First-principles data

With DFT (r2SCAN), we obtain for the strontium iridium oxide Sr2IrO5 (R3) (remark: the magnetic order is undecided) a net magnetic moment of 0.00 μB/atom.

Calculations on the titanium tin boride Ti3Sn2B4 (P-3m1) with DFT (r2SCAN) yield a volume of 12.7 Å³/atom.

With DFT (r2SCAN), we obtain for K4Ge3Si16B4 (P-43n) a volume of 18.2 Å³/atom.

Calculations on interstitial H in ZnAu2SiTe4 (I-4) with r2SCAN, against HSE06's band edges yield a defect's donor level, below the conduction-band bottom of 0.35 eV, a defect's acceptor level, above the valence-band top of 0.24 eV, a defect's deepest level, from the nearer band edge of 0.24 eV and a formation energy of interstitial H⁺ at the valence-band top of 1.32 eV.

Calculations on SnO5S (Pnma) with hybrid DFT (HSE06) yield a formation energy of -1.41 eV/atom.

Calculations on MgTi4C3N2 (R-3m) with DFT (PBEsol) yield a shear modulus of 181 GPa and a Young's modulus of 435 GPa.

Calculations on a (112) slab of rhodium iridium phosphide RhIr3P2 (I41md) with DFT (r2SCAN) yield a surface energy of 2.02 J/m2.

With DFT (r2SCAN), we obtain for the (111) surface of TiNbAl2 (Amm2) a surface energy of 1.94 J/m2.

With DFT (r2SCAN), we obtain for the terbium thorium selenide Tb6ThSe8 (C2/m) a shear modulus of 34 GPa and a Young's modulus of 89 GPa.

With DFT (r2SCAN), we obtain for intermetallic YZrRe2Os2(010) (Cmc21) a work function of 3.41 eV.

When Pb3O4 (P42/mbc) is measured, the formation enthalpy is -718.4 kJ/mol, or -1.064 eV/atom (298.15 K). Calculations on tetragonal Pb3O4 with r2SCAN+rVV10 yield a formation energy of -1.20 eV/atom.

With r2SCAN+rVV10, we obtain for the potassium barium telluride K2Ba2Te3 (I213) a static dielectric constant of 10.9.